## pyridine adsorbed on bare NiAl(110), associative (non-dissociative) adsorption at 1.08 nm⁻²
r2SCAN+rVV10 results
shortest bond from adsorbate N to surface Al: 2.08 Å

## CH₃CH(CH₃)N adspecies on the Al termination of CuAl₂(001) (theta phase)
rev-vdW-DF2 results
shortest N–Al bond length between adsorbate and surface: 1.94 Å
r(C–C) within the adsorbate: 1.53 Å
length of the C–N bond in the adsorbed state: 1.49 Å